compound, symmetry, case, measured, functional, computed energy gap [eV]
B5Al2Sb7, #119, -, -, HSE06, 0.44
HfSiO4, #216, -, HfSiO4 (amorphous): band gap = 6.0 eV, r²SCAN, 5.35
NpO2F2, #166, "uniaxially strained by +3% along [11-20], zero transverse strain", -, HISS, 5.42
MnPdSb4, #10, ↑↑↓↓ spin order, -, HSEsol, 0.00
Ca2Ga2O5, #46, -, -, HSE06, 3.97
C10H6Se2, #2, 1.5 GPa, -, r2SCAN+rVV10, 2.09
SrS3, #41, biaxially strained by +2.4% in the (001) plane, -, vdW-DF3-opt1, 1.03
Ta2NiAs, #11, biaxially strained by +2% in the (100) plane, -, r²SCAN, 0.00